DFT results

H2O2-induced oxidation in water of the Ge–Sn linkage in a GeH2(OH)–SnH3 cluster representing GeSn, single-step oxidation in 1 M etchant, 3 extra water molecules treated explicitly | ωB97M-V/SMD//B3LYP-D4 (remark: this method missed its lab check; B3LYP-D4 and ωB97M-V disagree, so the saddle may be misplaced; probably too high, as this functional overestimates saddles with a long O-O bond) | overall free-energy barrier ΔG‡ (25 °C, largest climb from the reactants or any earlier minimum): 153.1 kJ/mol | base-10 logarithm of the per-bond Eyring rate in s⁻¹ at 25 °C and an etchant concentration of 1 mol L⁻¹: -14.0 | log10 of the dilute-limit bimolecular TST rate constant per bond in M⁻¹ s⁻¹ at 25 °C: -14.0
the aqueous cleavage of the Zr-O bond of Zr(OH)2F-OZr(OH)3 (a cluster model of ZrO2) by HF, 3 further explicit waters, etchant at 1 mol/L, a second alternative to the lowest path found, a path on which the metal first binds the new group | PBE0-D3(BJ)/SMD//B3LYP-D4 (remark: this method missed its lab check; the metal has fewer neighbors than in many solids, so may react far more easily than its film; the metal may hold too few waters; ωB97M-V's barriers on metals are below measured ones; forms with a further bridge, which can be much lower, were left out) | overall free-energy barrier ΔG‡ (25 °C, largest climb from the reactants or any earlier minimum): 43.0 kJ/mol
bond-cleaving attack of HF, accompanied by AcOH, on the Si–N bond of the Si3N4 cluster model Si(OH)3-NH2 in water, 3 additional explicit water molecules, 1 M preassociated etchant, associative pathway | ωB97M-V/SMD//B3LYP-D4 (remark: this method missed its lab check; ωB97M-V's Si-N barriers are far below those from measured etch rates) | overall free-energy barrier ΔG‡ (25 °C, largest climb from the reactants or any earlier minimum): 13.6 kJ/mol | decadic logarithm of the Eyring–Polanyi rate per bond in s⁻¹ at 25 °C with the pre-formed etchant complex at 1 mol dm⁻³: 10.4
Si-Si cleavage reaction between F⁻(aq) and the SiH(OH)2-SiH3 cluster model of silicon, 3 extra explicit H2O, [etchant] = 1 M, associative alternative to the lowest pathway found | DLPNO-CCSD(T)/CBS//B3LYP-D4 plus ωB97M-V/SMD solvation (remark: this method missed its lab check) | overall free-energy barrier ΔG‡ (25 °C, largest climb from the reactants or any earlier minimum): 50.0 kJ/mol
aqueous Si–Si hydrolysis of the silicon model cluster Si(OH)3–SiH3, associative route in pure H₂O, 6 explicit waters in addition to the reactants | ωB97M-V/SMD//B3LYP-D4 (remark: this method missed its lab check) | overall free-energy barrier ΔG‡ (25 °C, largest climb from the reactants or any earlier minimum): 90.9 kJ/mol | log10 of the per-bond transition state theory rate in s⁻¹ at 25 °C in pure H2O: -3.1
Si-H bond breaking in Si(OH)3-H (etch species: OH⁻, solvent: water), 1 M etchant, 3 more waters treated explicitly, associative channel | ωB97M-V/SMD//B3LYP-D4 (remark: this method missed its lab check) | overall free-energy barrier ΔG‡ (25 °C, largest climb from the reactants or any earlier minimum): 49.8 kJ/mol | base-10 logarithm of the per-bond Eyring rate in s⁻¹ at 25 °C and an etchant concentration of 1 mol L⁻¹: 4.1 | log10 of the dilute-limit bimolecular TST rate constant per bond in M⁻¹ s⁻¹ at 25 °C: 5.6
the aqueous cleavage of the Si-H bond of Si(GeH3)(OH)2-H (a cluster model of SiGe) by HF, 3 further explicit waters, etchant at 1 mol/L, associative path | PBE0-D3(BJ)/SMD//B3LYP-D4 (remark: this method missed its lab check) | overall free-energy barrier ΔG‡ (25 °C, largest climb from the reactants or any earlier minimum): 60.9 kJ/mol | base-10 logarithm of the per-bond Eyring rate in s⁻¹ at 25 °C and an etchant concentration of 1 mol L⁻¹: 2.1
the aqueous cleavage of the Si-N bond of Si(OH)3-NHSiH3 (a cluster model of silicon nitride) by H2F3⁻, 3 further explicit waters, etchant at 1 mol/L, associative path | PBE0-D3(BJ)/SMD//B3LYP-D4 (remark: this method missed its lab check; ωB97M-V's Si-N barriers are far below those from measured etch rates) | overall free-energy barrier ΔG‡ (25 °C, largest climb from the reactants or any earlier minimum): 56.6 kJ/mol | base-10 logarithm of the per-bond Eyring rate in s⁻¹ at 25 °C and an etchant concentration of 1 mol L⁻¹: 2.9
cleavage of the SiHF-Si backbond by F⁻ in water on an edge of the H-capped Si10 cage model of Si(100), 1 M etchant, 3 more waters treated explicitly, associative channel | ωB97M-V/SMD//B3LYP-D4 (remark: this method missed its lab check; B3LYP-D4 and ωB97M-V disagree, so the saddle may be misplaced) | overall free-energy barrier ΔG‡ (25 °C, largest climb from the reactants or any earlier minimum): 46.9 kJ/mol | base-10 logarithm of the per-bond Eyring rate in s⁻¹ at 25 °C and an etchant concentration of 1 mol L⁻¹: 4.6 | log10 of the dilute-limit bimolecular TST rate constant per bond in M⁻¹ s⁻¹ at 25 °C: 4.6
oxidation of the Si–H bond in the silicon cluster model Si(SiH3)F2–H by HO2⁻ in aqueous solution, stepwise oxidative pathway, 1 M etchant, 3 added explicit waters | ωB97M-V/SMD//B3LYP-D4 (remark: this method missed its lab check; probably too high, as this functional overestimates saddles with a long O-O bond) | overall free-energy barrier ΔG‡ (25 °C, largest climb from the reactants or any earlier minimum): 74.0 kJ/mol | base-10 logarithm of the per-bond Eyring rate in s⁻¹ at 25 °C and an etchant concentration of 1 mol L⁻¹: -0.2 | log10 of the dilute-limit bimolecular TST rate constant per bond in M⁻¹ s⁻¹ at 25 °C: 8.8
Si–N bond scission in Si(CH3)3-NHSiH3, a molecular model of SiCN, via acidic hydrolysis with H3O⁺ in water, microsolvated by 3 extra waters, 1 mol/L etchant, direct reaction without forming an adduct, not the most favorable path found | r²SCAN-D4/SMD//B3LYP-D4 (remark: this method missed its lab check; ωB97M-V's Si-N barriers are far below those from measured etch rates) | overall free-energy barrier ΔG‡ (25 °C, largest climb from the reactants or any earlier minimum): 33.1 kJ/mol
Si-N bond breaking by H2O (aqueous, Si3N4 cluster model Si(NH2)2(OH)-NHSiH3), associative route in pure H₂O, 3 explicit waters in addition to the reactants | ωB97M-V/C-PCM//B3LYP-D4 (remark: this method missed its lab check; ωB97M-V's Si-N barriers are far below those from measured etch rates) | overall free-energy barrier ΔG‡ (25 °C, largest climb from the reactants or any earlier minimum): 70.3 kJ/mol | log10 of the per-bond transition state theory rate in s⁻¹ at 25 °C in pure H2O: 0.5